* Ge3Si3C2 (space group Pmm2), +1.2% biaxial strain in the (001) plane: DFT-PBEsol (remark: doubtful) strain energy 2.371 meV atom⁻¹
* 3C-SiC (space group F-43m, cubic), -0.75% axial strain in the [110] direction: PET-MAD-S 1.6+D3(BJ) (machine-learned potential) strain energy 0.818 meV atom⁻¹, axial stress under uniaxial loading (tensile positive) -3.353 GPa
* hexagonal diamond Si, +1.5% equibiaxial strain in (0001): MACE-MPA-0 (machine-learned potential) strain energy 5.815 meV atom⁻¹, average in-plane stress (tensile positive) 2.946 GPa
* monoclinic InGaO<sub>3</sub>, -1.5% axial strain in the [010] direction: DFT-PBEsol strain energy 1.930 meV atom⁻¹, axial stress under uniaxial loading (tensile positive) -3.361 GPa
* monoclinic MgGeO<sub>3</sub> (space group Cm, monoclinic), sheared by +4.5% between the [010] and [100] axes: SevenNet-0 (machine-learned potential) strain energy 4.238 meV atom⁻¹, stress in shear 2.672 GPa
* hexagonal MoP (space group P6<sub>3</sub>/mmc, hexagonal), +3% axial strain in the [1-100] direction: DFT-PBEsol strain energy 10.53 meV atom⁻¹, axial stress under uniaxial loading (tensile positive) 7.993 GPa
* Li3Cd (space group Fm-3m), +1.5% uniaxial strain along [111]: PET-OMAD-S (machine-learned potential) strain energy 0.525 meV atom⁻¹, axial stress under uniaxial loading (tensile positive) 0.642 GPa
* Na2MnZnSb2 (space group P-4m2), +3% biaxial strain in the (001) plane, other dimensions held: SevenNet-0 (machine-learned potential) strain energy 7.518 meV atom⁻¹, average in-plane stress (tensile positive) 1.475 GPa
* orthorhombic SiO<sub>2</sub> (space group Fddd, orthorhombic), +3.6% axial strain in the [001] direction: SevenNet-l3i5 (machine-learned potential) strain energy 5.300 meV atom⁻¹, axial stress under uniaxial loading (tensile positive) 3.560 GPa
* In3GaSbP3 (space group R3m), -0.5% biaxial strain in the (0001) plane: DFT-r2SCAN strain energy 0.549 meV atom⁻¹, average in-plane stress (tensile positive) -0.669 GPa
* tetragonal LiBe<sub>2</sub>SiGe (space group P4/nmm, tetragonal), -1.5% equibiaxial strain in (001): DFT (LDA) strain energy 3.760 meV atom⁻¹, average in-plane stress (tensile positive) -2.958 GPa
* AlN (space group Fm-3m), +2% uniaxial strain along [111], other dimensions held: PBE+D3 strain energy 6.739 meV atom⁻¹, axial stress under uniaxial loading (tensile positive) 13.30 GPa
* rhombohedral RuIr<sub>3</sub>O<sub>8</sub> (space group R-3, rhombohedral), -1.6% equibiaxial strain in (0001): DFT-PBE strain energy 9.495 meV atom⁻¹, average in-plane stress (tensile positive) -9.625 GPa
* Bi2TeSe (space group P3m1), -1% biaxial strain in the (0001) plane: PBE+D3(BJ) strain energy 1.341 meV atom⁻¹, average in-plane stress (tensile positive) -0.709 GPa
* clinoenstatite (MgSiO<sub>3</sub>) (space group P2<sub>1</sub>/c, monoclinic), +3.6% [100] uniaxial strain, lateral dimensions fixed: DFT-PBEsol strain energy 9.524 meV atom⁻¹, axial stress under uniaxial loading (tensile positive) 7.917 GPa
* monoclinic PtCrO<sub>2</sub> (space group C2/m, monoclinic), +3.6% [001] uniaxial strain, lateral dimensions fixed: MACE-MPA-0 (machine-learned potential) (remark: doubtful) strain energy 23.43 meV atom⁻¹, axial stress under uniaxial loading (tensile positive) 17.19 GPa